Computed values

We ran r²SCAN on orthorhombic U₂Nb₃Ge₄ in Pnma and found that its abs(m_spin) on U (SOC) is 2.02 Bohr magnetons. We ran r²SCAN+U on cubic CaNi₇O₁₂ in Im3̄ and found that its lightness (L*) is 60, its a* value is 11, its b* is -9 and its chroma in the CIE L*a*b* colour space is 15. We ran HSE on monoclinic BaCdGaF₇ in C2/c and found that its calculated E_g is 6.85 eV. When monoclinic La₃SbPN in P2₁/m is calculated with r²SCAN+rVV10, the real permittivity ε′ at 633 nm is 9.3 and the optical dielectric constant (imaginary part, 633 nm) is 7.9. We ran r²SCAN+U on rhombohedral BaNi₃V₂O₈(OH)₂ in R3̄m and found that its hydrogen electric field gradient (V_zz) is 3.20 ×10²¹ V/m², its electric field gradient asymmetry η at the hydrogen nucleus is 0.00, its magnitude of e²qQ/h at the H site is 0.221 MHz and its highest H NQR frequency is 0.166 MHz. We ran r²SCAN+U+rVV10 on monoclinic Tl₂Cu₃Br₈ in C2/m and found that its ratio of absorption cross-section to particle volume for a small sphere suspended in water at wavelengths of 400 to 700 nm is 18 μm²/μm³ and its ratio of absorption cross-section to particle volume for a small sphere suspended in water at wavelengths of 700 to 1350 nm is 14 μm²/μm³. When monoclinic Mn₃Pt₇ in C2/m is calculated with r²SCAN, the average volume of manganese atoms by Bader partitioning is 9.8 Å3 and the average volume of platinum atoms by Bader partitioning is 17.1 Å3. When orthorhombic Sc₆Zn₅Ga in Cmmm is calculated with r²SCAN (remark: metallic, and in good metals electrons carry most of the heat), the Pugh's ductility index (B/G) is 1.63, the compressional wave velocity is 5.51 km s⁻¹, the sound velocity v_T (shear mode) is 3.20 km s⁻¹, the Debye sound velocity v_D is 3.55 km s⁻¹, the Debye temperature θ_D is 399 K and the minimum lattice thermal conductivity κ_min is 0.95 W m-1 K-1. We ran r²SCAN+rVV10 on monoclinic KIn₂PaCl₈ in P2/m and found that its out-of-plane hole effective mass (⊥ ab) is 3.1 m0, its hole eff. mass (b direction) is 6.2 m0 and its hole mass along the a-axis is 20 m0. We ran r²SCAN on hexagonal Ni₂Ta₉S₆ in P6̄2m (remark: metallic, and in good metals electrons carry most of the heat) and found that its Pugh's ductility index (B/G) is 2.12, its compressional wave velocity is 4.64 km s⁻¹, its sound velocity v_T (shear mode) is 2.49 km s⁻¹, its Debye sound velocity v_D is 2.78 km s⁻¹, its Debye temperature θ_D is 318 K and its minimum lattice thermal conductivity κ_min is 0.79 W m-1 K-1. When Ba3ErRu2O9 in P63/mmc is calculated with HSE (remark: 4f levels left out), the calculated E_g is 1.59 eV. When tetragonal BaAgAl₂Sn in I4mm is calculated with r²SCAN, the partial DOS of Ba 5d states at E_F per eV and Ba atom is 0.37, the partial DOS of Ag 4d states at E_F per eV and Ag atom is 0.052, the partial DOS of Al 3p states at E_F per eV and Al atom is 0.28, the partial DOS of Sn 5s states at E_F per eV and Sn atom is 0.010 and the partial DOS of Sn 5p states at E_F per eV and Sn atom is 0.22. We ran r²SCAN on tetragonal V₈Mn in I4/mmm and found that its product of resistivity and electron mean free path along the least favourable axis is 7.48 ×10⁻¹⁶ Ω m² and its transport spin polarisation is 16 %. When orthorhombic CaAgGa₂ in Cmcm is calculated with r²SCAN, the shear modulus is 40.5 GPa, the elastic modulus is 101 GPa, the Poisson ratio is 0.24, the ρ is 5.97 g/cm3, the K is 64.5 GPa and the universal anisotropy index A^U is 0.18. When trigonal CaAl₂Si₂O₈ in P3̄c1 is calculated with r²SCAN, the ⟨q_Bader⟩(Ca) is 1.69 e, the ⟨q_Bader⟩(Al) is 2.58 e, the ⟨q_Bader⟩(Si) is 3.33 e and the ⟨q_Bader⟩(O) is -1.69 e. When orthorhombic Ta₅Nb₂Fe in Pbam is calculated with r²SCAN, the abs(m_spin) on Nb (SOC) is 0.19 Bohr magnetons, the abs(m_spin) on Fe (SOC) is 1.85 Bohr magnetons and the net spin moment μ_S from a spin-orbit calculation is 0.24 μB per formula unit. We ran r²SCAN on trigonal HfZrCTe in P3̄m1 and found that its plasma energy ħω_p is 3.36 eV, its square root of the mean-square Fermi velocity is 6.40 ×10⁵ m/s, its resistivity–mean free path product (ρλ) is 28.7 ×10⁻¹⁶ Ω m², its minimum plasma energy ħω_p is 2.95 eV, its highest plasma frequency ω_p in any direction is 3.55 eV and its ρλ product along the best axis is 25.1 ×10⁻¹⁶ Ω m². We ran r²SCAN on rhombohedral Ba₂SrMg₂In₂ in R3̄m and found that its Ba 5p electron count per atom (filled states) is 6.0, its DOS-weighted average of E − E_F over occupied Ba 5p states is -14.49 eV, its In 5s electron count per atom (filled states) is 1.6, its DOS-weighted average of E − E_F over occupied In 5s states is -5.30 eV, its In 5p electron count per atom (filled states) is 3.8 and its DOS-weighted average of E − E_F over occupied In 5p states is -1.28 eV. When Ni6PdPt5 in Immm is calculated with r²SCAN, the abs(m_spin) on Ni (SOC) is 0.93 Bohr magnetons, the abs(m_spin) on Pd (SOC) is 0.32 Bohr magnetons, the abs(m_spin) on Pt (SOC) is 0.38 Bohr magnetons and the net spin moment μ_S from a spin-orbit calculation is 7.30 μB per formula unit. We ran r²SCAN on HfZrAl2 in P4/mmm and found that its lightness (L*) is 75, its a* value is 2, its b* is 2 and its chroma in the CIE L*a*b* colour space is 2. We ran r²SCAN on tetragonal MnFeAl₄ in P4/mmm and found that its plasma energy ħω_p is 2.56 eV, its square root of the mean-square Fermi velocity is 3.94 ×10⁵ m/s, its resistivity–mean free path product (ρλ) is 32.1 ×10⁻¹⁶ Ω m², its minimum plasma energy ħω_p is 0.50 eV, its highest plasma frequency ω_p in any direction is 3.12 eV and its ρλ product along the best axis is 21.8 ×10⁻¹⁶ Ω m². When hexagonal CaPd₂In in P6₃/mmc is calculated with r²SCAN, the imaginary dielectric function ε_2 (interband only) at 0.5 eV is 95, the imaginary dielectric function ε_2 (interband only) at 0.75 eV is 29, the imaginary dielectric function ε_2 (interband only) at 1 eV is 11, the imaginary dielectric function ε_2 (interband only) at 1.25 eV is 5.9, the imaginary dielectric function ε_2 (interband only) at 1.5 eV is 5.1 and the imaginary dielectric function ε_2 (interband only) at 2 eV is 7.4. When tetragonal MoIr₃Al₂ in P4/mmm is calculated with r²SCAN, the calculated band gap in the presence of spin-orbit coupling is 0.00 eV. When tetragonal BaZnGa₂Al in I4̄m2 is calculated with r²SCAN, the E_form is -0.42 eV/atom. We ran r²SCAN+rVV10 on trigonal Bi₄InTe₇ in P3̄m1 and found that its plasma energy ħω_p is 1.12 eV, its square root of the mean-square Fermi velocity is 2.14 ×10⁵ m/s, its resistivity–mean free path product (ρλ) is 91.6 ×10⁻¹⁶ Ω m², its minimum plasma energy ħω_p is 0.76 eV, its highest plasma frequency ω_p in any direction is 1.26 eV and its ρλ product along the best axis is 74.8 ×10⁻¹⁶ Ω m². We ran r²SCAN on KB4O6F in Cc and found that its DOS effective mass m_d* of the conduction band is 0.64 m0, its effective conduction band density of states (300 K) is 1.3e+19 cm⁻³, its ΔE to next CB is 0.97 eV, its m_h is 9.0 m0, its density-of-states mass m_d* for holes is 20 m0 and its valence band effective density of states N_v at 300 K is 2.2e+21 cm⁻³. When tetragonal Hf₂IrAu₃ in P4mm is calculated with r²SCAN, the imaginary dielectric function ε_2 (interband only) at 3 eV is 23 and the imaginary dielectric function ε_2 (interband only) at 5 eV is 13. When cubic CaUF₆ in Fm3̄m is calculated with r²SCAN+U, the ⟨q_Bader⟩(Ca) is 1.72 e, the ⟨q_Bader⟩(U) is 2.89 e and the ⟨q_Bader⟩(F) is -0.77 e. We ran r²SCAN+U shifted to the HSE06 gap on tetragonal Cu₂CoCl₄ in I4̄2m and found that its refractive index perpendicular to the c axis at 589 nm is 1.99 and its n (E ∥ c, λ = 589 nm) is 2.07. When tetragonal PtCu₄Au₂ in I4/mmm is calculated with r²SCAN, the imaginary dielectric function ε_2 (interband only) at 3 eV is 8.0 and the imaginary dielectric function ε_2 (interband only) at 5 eV is 5.5. We ran r²SCAN on tetragonal LiLaSbH in P4/nmm and found that its ⟨q_Bader⟩(Li) is 0.86 e, its ⟨q_Bader⟩(La) is 1.66 e, its ⟨q_Bader⟩(Sb) is -1.85 e and its ⟨q_Bader⟩(H) is -0.67 e. We ran r²SCAN on cubic Zr₆Co₁₆Ge₇ in Fm3̄m and found that its bulk modulus is 175 GPa.